Calculated properties

| Formula | Symmetry | System | Theory | d(C–O) for the nearest O atom among the neighbours of C and of its original site [Å] | C–O bond-stretching force constant (closest O atom among the neighbours of C and of its original site) [eV/Å²] | d(C–Be) for the nearest Be atom among the neighbours of C and of its original site [Å] | C–Be bond-stretching force constant (closest Be atom among the neighbours of C and of its original site) [eV/Å²] | d(C–Be) for the 2nd closest Be neighboring C or its starting site [Å] | k_stretch(C–Be) for the 2nd nearest Be neighbouring C or its starting site [eV/Å²] |
|---|---|---|---|---|---|---|---|---|---|
| wurtzite beryllium monoxide | P6_3mc | C on the Be site, charge -2, C relaxed off the site, like an interstitial beside a vacancy | DFT-PBEsol | 1.28 | 53.4 | 1.67 | 14.7 | 1.70 | 13.0 |